Simulation summary

AgBi2F12 in P-1 was studied in r2SCAN+rVV10, where its electrons per atom (filled shells, Ag 4d) equals 9.2, its band centre from the valence band top (filled shells, Ag 4d) equals -2.12 eV, its electrons per atom (filled shells, Bi 6s) equals 0.9, its band centre from the valence band top (filled shells, Bi 6s) equals -8.84 eV, its electrons per atom (filled shells, Bi 6p) equals 0.8 and its band centre from the valence band top (filled shells, Bi 6p) equals -4.23 eV.

Within r2SCAN, Mg2In3Ga2 in P-1 is found to have an electrons per atom (filled shells, Ga 4p) of 2.5 and a band centre from the Fermi level (filled shells, Ga 4p) of -3.22 eV.

trigonal NaPbScF₆ in P3̄1c was studied in r2SCAN, where its electrons per atom (filled shells, F 2p) equals 5.6 and its band centre from the valence band top (filled shells, F 2p) equals -2.50 eV.

szomolnokite (FeSO4·H2O) in C2/c was studied in r2SCAN+U, where its electrons per atom (filled shells, O 2p) equals 5.0 and its band centre from the valence band top (filled shells, O 2p) equals -4.89 eV.

Within r2SCAN, HfPdIn in P-62c is found to have an electrons per atom (filled shells, In 5p) of 2.4 and a band centre from the Fermi level (filled shells, In 5p) of -2.98 eV.

orthorhombic CsKPdBr₄ in Pmmm was studied in r2SCAN+rVV10, where its electrons per atom (filled shells, Cs 5p) equals 6.0, its band centre from the valence band top (filled shells, Cs 5p) equals -7.01 eV, its electrons per atom (filled shells, K 3p) equals 6.0, its band centre from the valence band top (filled shells, K 3p) equals -12.38 eV, its electrons per atom (filled shells, Pd 4d) equals 8.9 and its band centre from the valence band top (filled shells, Pd 4d) equals -1.45 eV.

tetragonal Pb₄HgSe₅ in I4/mmm was studied in r2SCAN+rVV10, where its electrons per atom (filled shells, Pb 6s) equals 1.9, its band centre from the Fermi level (filled shells, Pb 6s) equals -7.52 eV, its electrons per atom (filled shells, Pb 6p) equals 1.6, its electrons per atom (filled shells, Hg 5d) equals 10, its band centre from the Fermi level (filled shells, Hg 5d) equals -6.65 eV and its electrons per atom (filled shells, Se 4p) equals 4.6.

NaFePO4 in Pnma was studied in r2SCAN+U, where its electrons per atom (filled shells, Fe 3d) equals 6.2, its band centre from the valence band top (filled shells, Fe 3d) equals -3.25 eV, its electrons per atom (filled shells, P 3p) equals 1.1, its band centre from the valence band top (filled shells, P 3p) equals -6.61 eV, its electrons per atom (filled shells, O 2p) equals 5.1 and its band centre from the valence band top (filled shells, O 2p) equals -4.37 eV.

Ni4Zn3Sn in I4/mmm was studied in r2SCAN, where its electrons per atom (filled shells, Sn 5p) equals 3.5 and its band centre from the Fermi level (filled shells, Sn 5p) equals -4.55 eV.

Within r2SCAN, Sc2Se in C2/m is found to have an electrons per atom (filled shells, Sc 3d) of 2.0, a band centre from the Fermi level (filled shells, Sc 3d) of -1.36 eV, an electrons per atom (filled shells, Se 4p) of 4.7 and a band centre from the Fermi level (filled shells, Se 4p) of -4.78 eV.

Within r2SCAN+U+rVV10, monoclinic V₃SIBr₆ in Cm is found to have an electrons per atom (filled shells, V 3d) of 3.5, a band centre from the valence band top (filled shells, V 3d) of -1.82 eV, an electrons per atom (filled shells, S 3p) of 4.6, a band centre from the valence band top (filled shells, S 3p) of -2.37 eV, an electrons per atom (filled shells, I 5p) of 5.2 and a band centre from the valence band top (filled shells, I 5p) of -2.37 eV.

C22H27Cl2NSn in C2 was studied in r2SCAN+rVV10, where its electrons per atom (filled shells, Sn 5p) equals 1.5, its band centre from the valence band top (filled shells, Sn 5p) equals -1.99 eV, its electrons per atom (filled shells, C 2p) equals 3.0, its band centre from the valence band top (filled shells, C 2p) equals -3.92 eV, its electrons per atom (filled shells, Cl 3p) equals 5.6 and its band centre from the valence band top (filled shells, Cl 3p) equals -0.85 eV.

Within r2SCAN, monoclinic Mg₂In₁₂Sn₅ in C2/m is found to have an electrons per atom (filled shells, In 5s) of 1.3, a band centre from the Fermi level (filled shells, In 5s) of -5.07 eV, an electrons per atom (filled shells, In 5p) of 1.9, a band centre from the Fermi level (filled shells, In 5p) of -3.35 eV, an electrons per atom (filled shells, Sn 5s) of 1.5 and a band centre from the Fermi level (filled shells, Sn 5s) of -6.79 eV.

Within r2SCAN+U, rhombohedral SrPuBr₆ in R3̄ is found to have an electrons per atom (filled shells, Pu 6d) of 2.3, an electrons per atom (filled shells, Pu 5f) of 4.9, a band centre from the valence band top (filled shells, Pu 5f) of -1.79 eV, an electrons per atom (filled shells, Br 4p) of 5.4 and a band centre from the valence band top (filled shells, Br 4p) of -1.21 eV.

triclinic SrWON₂ in P1 was studied in r2SCAN, where its electrons per atom (filled shells, W 5d) equals 3.4, its band centre from the valence band top (filled shells, W 5d) equals -4.77 eV, its electrons per atom (filled shells, O 2p) equals 5.1, its band centre from the valence band top (filled shells, O 2p) equals -3.90 eV, its electrons per atom (filled shells, N 2p) equals 4.2 and its band centre from the valence band top (filled shells, N 2p) equals -3.21 eV.

Within r2SCAN, tetragonal CrFe₂Rh₉ in P4/mmm is found to have an electrons per atom (filled shells, Cr 3d) of 4.9, a band centre from the Fermi level (filled shells, Cr 3d) of -2.33 eV, an electrons per atom (filled shells, Fe 3d) of 6.4, a band centre from the Fermi level (filled shells, Fe 3d) of -3.57 eV, an electrons per atom (filled shells, Rh 4d) of 8.2 and a band centre from the Fermi level (filled shells, Rh 4d) of -2.92 eV.